Simulation summary

Task: estimate the PET-OMat-S (machine-learned potential) result for ScAg2NaCl6 [R3, rhombohedral].
Answer: lowest q = 0 optical phonon frequency ν_opt (minus sign if imaginary) 22.75 cm^-1

Q: What does PBEsol give for Mo4TaNb2 [R3m, rhombohedral]?
A: The lowest q = 0 optical phonon frequency ν_opt (minus sign if imaginary) is 147.1 cm^-1, the phonon-limited in-plane resistivity ρab at 300 K is 5.557 μΩ·cm, the ρph(300 K) along c is 6.333 μΩ·cm, the electron-phonon coupling constant λ is 0.251 and the electron mean free path λ (300 K) is 15.70 nm.

Q: What does r2SCAN give for K2HfF4BrCl [Cm]?
A: The lowest q = 0 optical phonon frequency ν_opt (minus sign if imaginary) is 34.10 cm^-1, the ⟨ε∞⟩ is 2.370 and the n_avg (long-wavelength limit, mean over directions) is 1.539.

Q: What does HSE06 give for Au2AgZn [P4/mmm] (at 6 GPa)?
A: The lowest q = 0 optical phonon frequency ν_opt (minus sign if imaginary) is 73.36 cm^-1.

Task: estimate the r2SCAN result for CoRh4Ti5 [P4/mmm].
Answer: lowest q = 0 optical phonon frequency ν_opt (minus sign if imaginary) 53.65 cm^-1

Task: estimate the r2SCAN result for Pt2Cl5F3 [Cm, monoclinic].
Answer: lowest q = 0 optical phonon frequency ν_opt (minus sign if imaginary) 67.63 cm^-1

Q: What does PET-OMat-S (machine-learned potential) give for Al5As2Bi3 [R3m]?
A: The lowest q = 0 optical phonon frequency ν_opt (minus sign if imaginary) is 29.76 cm^-1.

Task: estimate the SevenNet-l3i5 (machine-learned potential) result for Cu4Zr6TiSc [I4mm, tetragonal] (+2.4% biaxial strain in the (001) plane, other dimensions held).
Answer: lowest q = 0 optical phonon frequency ν_opt (minus sign if imaginary) 39.09 cm^-1